First-principles data

According to GGA-PBEsol, substitutional Se on the P site in Al4P3N (space group P-43m) (1/12 substitution) (remark: doubtful) has a total spin magnetic moment of the cell of 0.002 μ_B and a maximum atom-resolved spin moment of 0.000 μ_B. According to GGA-PBE, a neutral vacant Sc site (site 4 of 4) in ordered Sc0.5Al0.5N (space group P3m1) (48 atoms/cell) has a total spin magnetic moment of the cell of 2.999 μ_B and a maximum atom-resolved spin moment of 0.477 μ_B. At the PBE+D3(BJ) level, substitutional C on the N site (site 1 of 2) in AsPN2F4 (space group Cm) (1/6 substitution) shows a total spin magnetic moment of the cell of 1 μ_B and a maximum atom-resolved spin moment of 0.381 μ_B. At the GGA-PBEsol level, a neutral Li vacancy (2-fold site) in Li3N (space group P6/mmm) (32-atom cell) (remark: doubtful) shows a total spin magnetic moment of the cell of 0.999 μ_B. At the PBE+D3(BJ) level, La substituting for Sr in SrIn2P2 (space group P63/mmc) (1 in 6) (remark: doubtful: the moment doesn't fit the electron count, so bands are partly filled on this k-mesh) shows a total spin magnetic moment of the cell of 0.715 μ_B and a maximum atom-resolved spin moment of 0.166 μ_B. At the SCAN level, substitutional C on the N site (3-fold site) in Y2Nb2N4SeS (space group P-6m2) (doped with 25% carbon) shows a total spin magnetic moment of the cell of 1 μ_B and a maximum atom-resolved spin moment of 0.198 μ_B. At the r²SCAN+rVV10 level, substitutional Bi on the Te site (site 2 of 4) in PbSn4SeTe4 (space group Fmm2) (1/12 substitution) (remark: doubtful: the moment doesn't fit the electron count, so bands are partly filled on this k-mesh) shows a total spin magnetic moment of the cell of 0.539 μ_B and a maximum atom-resolved spin moment of 0.120 μ_B. At the GGA-PBE level, substitutional B on the Ge site in Ge2SiN4 (space group I-42d) (1/8 substitution) shows a total spin magnetic moment of the cell of 1 μ_B and a maximum atom-resolved spin moment of 0.131 μ_B. According to revPBE+D3(BJ), the neutral O self-interstitial in Cu2O (space group Pn-3m) (24 atoms/cell) (remark: doubtful: the moment doesn't fit the electron count, so bands are partly filled on this k-mesh) has a total spin magnetic moment of the cell of 1.893 μ_B and a maximum atom-resolved spin moment of 0.422 μ_B. At the DFT-LDA level, a neutral H interstitial in Zn2SiO4 (space group I-42d) (28-atom cell) (remark: doubtful) shows a total spin magnetic moment of the cell of 0.001 μ_B and a maximum atom-resolved spin moment of 0.000 μ_B. At the mBJ level, a neutral Si vacancy (site 2 of 3) in Ge5Si3 (space group P3m1) (32-atom cell) shows a total spin magnetic moment of the cell of 0.001 μ_B and a maximum atom-resolved spin moment of 0.000 μ_B. According to GGA-PBE, the neutral Ni self-interstitial in Ni23B6 (space group Fm-3m) (29 atoms/cell) has a total spin magnetic moment of the cell of 0.420 μ_B and a maximum atom-resolved spin moment of 0.079 μ_B. According to GGA-PBEsol, Ti substituting for In in LiInO2 (space group I41/amd) (12.5% Ti) (remark: doubtful) has a total spin magnetic moment of the cell of 0.344 μ_B and a maximum atom-resolved spin moment of 0.184 μ_B. At the HSE level, neutral interstitial H in K6Si2O7 (space group P2_1/c) (30 atoms/cell) (remark: doubtful) shows a total spin magnetic moment of the cell of 0.000 μ_B and a maximum atom-resolved spin moment of 0.000 μ_B. At the GGA-PBE level, C substituting for N (site 3 of 5) in GaAl2B2N5 (space group R3m) (6.67% C) (remark: doubtful) shows a total spin magnetic moment of the cell of 1 μ_B. According to PW91, Cd substituting for In (site 1 of 3) in In3AlO6 (space group R3) (1 in 12) (remark: doubtful: a missing or small moment may come from starting with too little spin, or none) has a total spin magnetic moment of the cell of 0.000 μ_B and a maximum atom-resolved spin moment of 0.000 μ_B. According to HSE, As substituting for O (site 3 of 3) in Sn3GeO8 (space group Immm) (1 in 16) (remark: doubtful) has a total spin magnetic moment of the cell of 0.007 μ_B and a maximum atom-resolved spin moment of 0.001 μ_B. According to GGA-PBE, substitutional Fe on the Ga site (site 4 of 5) in InGa5As6 (space group Cm) (doped with 20% iron) (remark: doubtful: the moment doesn't fit the electron count, so bands are partly filled on this k-mesh) has a total spin magnetic moment of the cell of 3.588 μ_B and a maximum atom-resolved spin moment of 2.922 μ_B. At the DFT-LDA level, a neutral Al-on-Sb antisite defect in ordered Al0.75In0.25Sb (space group P-43m) (32 atoms/cell) (remark: doubtful) shows a total spin magnetic moment of the cell of 0.000 μ_B. According to LAK, neutral interstitial Li in B1 YN (32 atoms/cell) (remark: doubtful) has a total spin magnetic moment of the cell of 0.001 μ_B and a maximum atom-resolved spin moment of 0.000 μ_B. According to PBE+D3(BJ), N substituting for O (site 1 of 2) in GeSiO4 (space group C2221) (12.5% N) has a total spin magnetic moment of the cell of 1 μ_B and a maximum atom-resolved spin moment of 0.932 μ_B. At the DFT-LDA level, substitutional In on the Ge site in a sheet of ordered Sn0.5Ge0.5Se2 (doped with 16.7% indium) (remark: doubtful: the moment doesn't fit the electron count, so bands are partly filled on this k-mesh) shows a total spin magnetic moment of the cell of 0.516 μ_B and a maximum atom-resolved spin moment of 0.040 μ_B. According to r²SCAN, a neutral vacant Zr site in Li2ZrN2 (space group P-3m1) (45 atoms/cell) (remark: doubtful: the moment doesn't fit the electron count, so bands are partly filled on this k-mesh) has a total spin magnetic moment of the cell of 3.553 μ_B and a maximum atom-resolved spin moment of 0.313 μ_B. At the GGA-PBEsol level, a neutral Te vacancy (next to 3 Mn and 1 Zn) in MnZnTe2 (space group R3m) (28-atom cell) (remark: not the ground state; doubtful) shows a total spin magnetic moment of the cell of 35 μ_B. At the BLYP level, a neutral vacant In site in WZ InP (36 atoms/cell) (remark: doubtful: the moment doesn't fit the electron count, so bands are partly filled on this k-mesh) shows a total spin magnetic moment of the cell of 1.5 μ_B and a maximum atom-resolved spin moment of 0.473 μ_B. At the GGA-PBEsol level, a neutral vacant Sb site (site 5 of 7) in ordered InP0.125Sb0.875 (space group P1) (32 atoms/cell) (remark: doubtful) shows a total spin magnetic moment of the cell of 0.328 μ_B and a maximum atom-resolved spin moment of 0.038 μ_B. According to r²SCAN, substitutional Sb on the Se site in a sheet of GePtS2Se2 (1/12 substitution) (remark: doubtful) has a total spin magnetic moment of the cell of 0.992 μ_B. At the r²SCAN level, the neutral Al self-interstitial in ordered AlP0.75As0.25 (space group R3m) (48 atoms/cell) shows a total spin magnetic moment of the cell of 1 μ_B and a maximum atom-resolved spin moment of 0.073 μ_B. According to GGA-PBE, substitutional Na on the Sr site in SrZrO3 (space group Pnma) (doped with 12.5% sodium) (remark: doubtful: the moment doesn't fit the electron count, so bands are partly filled on this k-mesh) has a total spin magnetic moment of the cell of 0.890 μ_B and a maximum atom-resolved spin moment of 0.044 μ_B. At the GGA-PBE level, a neutral vacant Al site in ordered Ga1.5Al0.5O3 (space group R3) (40 atoms/cell) shows a total spin magnetic moment of the cell of 2.999 μ_B and a maximum atom-resolved spin moment of 0.424 μ_B. According to DFT-LDA, substitutional Ge on the B site in a sheet of BN (1/16 substitution) has a total spin magnetic moment of the cell of 1 μ_B and a maximum atom-resolved spin moment of 0.182 μ_B. At the GGA-PBEsol level, a neutral vacant As site (site 1 of 6) in InGa4AlAs6 (space group P3m1) (36 atoms/cell) (remark: doubtful) shows a total spin magnetic moment of the cell of 0.249 μ_B and a maximum atom-resolved spin moment of 0.021 μ_B.